RPBE gives Ga diffusion along the coincidence interface of Cu(111) with β-Si₃N₄(0001) (9:1 heterointerface supercell, azimuthal angle 0°, misfit strain of -0.3% and -0.3% accommodated in Si₃N₄) (remark: the same calculation in r2SCAN missed its lab check; an idealized interface) an activation energy for migration of the Ga–vacancy pair on Cu sites along [1̄01] of 0.96 eV, an activation energy for migration of the Ga–vacancy pair on Cu sites along [12̄1] of 0.96 eV, a migration energy of the Ga interstitial or interstitialcy along [1̄01] of 1.62 eV and a migration energy of the Ga interstitial or interstitialcy along [12̄1] of 1.62 eV.